When diffusion of the O interstitial or interstitialcy along the Σ13 (510)[001] symmetric tilt grain boundary in rock-salt TiN is calculated with RPBE (remark: not checked against measurements), the defect segregation energy, E_seg, from the TiN bulk to the boundary (negative for attraction) is -5.73 eV.